Simulation summary

According to r²SCAN, Co$_{3}$Ge$_{4}$ (Pnma) has a states at the Fermi level per eV per atom of its element (Co 3d) of 0.29, a states at the Fermi level per eV per atom of its element (Ge 4s) of 0.019 and a states at the Fermi level per eV per atom of its element (Ge 4p) of 0.072.

According to r2SCAN+rVV10, I$_{5}$KTl$_{4}$ (Immm) has a volume of 42.2 Å³ per atom.

According to r2SCAN+U+rVV10, I$_{5}$NiRb$_{2}$ (I4mm) has a sizes of spin moments (with spin-orbit coupling, Ni) of 1.31 μB and a net spin moment (with spin-orbit coupling) of 1.07 μB per formula unit.

At the r²SCAN level, AuLa$_{2}$PdRh (P2$_{1}$/m) shows a mean Bader basin volume (La) of 22.4 Å³, a mean Bader basin volume (Rh) of 23.0 Å³, a mean Bader basin volume (Pd) of 24.3 Å³ and a mean Bader basin volume (Au) of 30.6 Å³.

According to HSE, CuGaLaO$_{5}$Sr (Cc) has a computed band gap of 3.03 eV.

According to r²SCAN, CoIrSnTi (F-43m) has a bulk modulus of 195 GPa.

At the r2SCAN+U level, MgCr2O6 (Amm2) shows a volume of 14.6 Å³ per atom.

According to r2SCAN+rVV10, AsCdSbSn (R3m) has a nearest neighbours (Sn–As) of 2.57 Å, a nearest neighbours (Cd–As) of 2.61 Å and a nearest neighbours (Sn–Sb) of 2.87 Å.